When random substitution of platinum by silicon in PtSi (Pnma) (6.0 per 100 lattice sites, or 12% of the Pt sites) is calculated with LDA on PBEsol geometries (remark: the perfect host distorts too; many defects may have changed form on relaxing), the Fermi-level DOS per atom is 0.29 states/(eV atom).